At the LAK on r²SCAN geometries level, an O atom (bonded to 3 In and 1 Zn; 2.85 Å from the defect) at interstitial H (charge +1; as a hydroxyl; nearest metals In at 2.4 Å, In at 2.6 Å, Zn at 2.8 Å, Zn at 2.8 Å and Ga at 2.8 Å) in a-InGaZnO$_4$ obtained at a quenching rate of 270 K ps⁻¹ (remark: such values missed their lab check; a learned potential made the glass) shows a quadrupole coupling C_Q of ¹⁷O of 3.49 MHz. According to r²SCAN+rVV10, polar orthorhombic (Pca21) ZrO$_2$ with La on 3.12% of the cation sites and F on 1.56% of the anion sites (stress-free, one Zr$_{31}$LaO$_{63}$F SQS, homogeneous ferroelectric reversal, oxygen shifting across the cation planes via the Pbcm phase) (remark: this method missed its lab check; real films switch at far lower fields) has an intrinsic coercive field from the path's steepest slope (forward) of 13.3 MV/cm and an intrinsic coercive field from the path's steepest slope (backward) of 13.3 MV/cm. At the ωB97M-V//ωB97X-D3(BJ) level, the dissociation of gas-phase C$_2$F$_5$I on electron capture into neutral F and a loose fragment complex of overall formula CF$_2$ICF$_2$⁻ (parent molecule: pentafluoroiodoethane) (remark: not checked against measurements) shows a thermochemical threshold energy at 0 K of 2.10 eV. At the r²SCAN level, an In atom (with a share of the trapped electrons; neighbours O at 2.14, 2.20, 2.27 and 2.35 Å; nearest metal Zn at 2.58 Å; 3.4 Å from the defect) at an O vacancy holding one H (charge -1; as H on metal; the missing O was bonded to 1 In, 1 Ga and 1 Zn; nearest metals Ga at 2.1 Å, Zn at 2.3 Å, Zn at 3.1 Å, In at 3.4 Å and Zn at 3.5 Å) in amorphous In-Ga-Zn oxide (In:Ga:Zn = 1:3:6) (remark: not checked against measurements; a learned potential made the glass; it may ionize in a larger cell; metals trap two of the electrons, and in HSE06 such forms are almost never as stable as charge +1; without the cell's charged background, about 0.2 eV higher per unit of positive charge; with the core hole its sign may differ) shows an initial-state In 1s binding-energy shift (relative to its element's mean in the defect-free film) of -0.21 eV and an initial-state In 1s binding-energy shift (relative to the same atom without the defect) of -0.12 eV. According to ωB97M-V//r²SCAN+rVV10, the reaction HfCp(NMe2)3 → Hf(C5H5)(NMe2)2* + NMe2* (dissociative adsorption) on bare HfO$_2$(-111) slab of the monoclinic polymorph (1.31 nm² surface cell) (remark: not checked against measurements) has a reaction energy (from the separated reactants to the product) of -3.28 eV and a reaction energy (from the separated reactants to the product, at the best site found) of -4.24 eV. According to rev-vdW-DF2, MoO$_2$F$_2$* + B* → MoO$_2$F* + BF* on Mo(110) (23.2 B/nm² precoverage) (surface cell area 1.12 nm²) (remark: this method missed its lab check on clean surfaces' barriers; it binds differently on the clean surface) has an energy of the transition state less that on the clean surface, both relative to the gas of 2.88 eV. At the GGA-PBEsol level, polar o-ZrO$_2$ with 6.25% of the cations replaced by Al and 1.56% of the O sites left vacant as compensation (epitaxially strained to the (111) plane of the polar phase at -1% biaxial strain, in its own lowest-energy orientation, single Zr$_{30}$Al$_2$O$_{63}$ SQS) (remark: not checked against measurements; the polar phase is strongly distorted; the best-oriented polar phase is strongly distorted) shows an energy relative to the polar Pca21 film of 0.0 meV per formula unit. At the r²SCAN level, SrPdTl$_2$ in Cmcm, no. 63 (at the r2SCAN equilibrium geometry, lattice constants ordered a < c < b) shows a mean Fermi velocity of 6.65 ×10⁵ m/s. According to vdW-DF2, SiH2(NMe2)2 adsorbed on bare NiSi(010), in the setting Pnma, whose b is the shortest axis (molecular adsorption, coverage 0.89 nm⁻²) (remark: the thin slab distorts; the surface is metastable, as it has a lower form) has a shortest bond from adsorbate Si to surface Ni of 2.28 Å. According to scalar-relativistic Hartree-Fock, the isolated neutral Ne–Sc diatomic system (lowest state found, referenced to the free atoms) (remark: not checked against measurements) has an interaction energy (0.4 Å apart) of 971.8 eV, an interaction energy (0.45 Å apart) of 715.9 eV, an interaction energy (0.5 Å apart) of 522.1 eV, an interaction energy (0.6 Å apart) of 287.0 eV, an interaction energy (0.7 Å apart) of 169.3 eV and an interaction energy (0.8 Å apart) of 106.9 eV. At the r²SCAN level, an O atom (bonded to 3 In; 3.23 Å from the defect) at an O vacancy holding one H (charge -1; as H on metal; the missing O was bonded to 3 In; nearest metals In at 2.1 Å, In at 2.2 Å, In at 2.3 Å, In at 2.6 Å and In at 3.6 Å) in amorphous In-Ga-Zn oxide (In:Ga:Zn = 10:1:1) (remark: not checked against measurements; a learned potential made the glass; it may ionize in a larger cell; metals trap two of the electrons, and in HSE06 such forms are almost never as stable as charge +1; without the cell's charged background, about 0.2 eV higher per unit of positive charge; with the core hole its sign may differ) shows an initial-state O 1s binding-energy shift (relative to its element's mean in the defect-free film) of -0.10 eV and an initial-state O 1s binding-energy shift (relative to the same atom without the defect) of 0.30 eV. At the HSE06-D3(BJ)//r²SCAN+rVV10 level, the reaction Mg* + 2 F* + 2 Al(CH3)3(g) → Mg vacancy + Mg(CH3)2(g) + 2 AlF(CH3)2(g) at a top Mg atom (originally bonded to 5 F) on MgF$_2$(110) slab (1.58 nm² surface cell) (remark: r2SCAN+rVV10 missed its lab check on which materials etch) shows an overall reaction energy per atom removed of 5.89 eV.